Computed values

r²SCAN run on tetragonal holmium digermanate, (001) surface (remark: 4f levels left out) finished: VBM depth below vacuum = 6.04 eV
r²SCANh run on triclinic Fe2GeO5 (P-1, #2) finished: enthalpy of formation = -1.80 eV atom⁻¹
r²SCAN run on monoclinic NbTa2W8 (C2/m, #12) finished: elastic shear modulus = 125 GPa, Young modulus = 326 GPa
the study of doping limits (r²SCAN, against HSE06's band edges) run on tetragonal Mg3Nb2O8 (I41/a, #88) finished: n-type doping limit below the conduction band minimum = 1.02 eV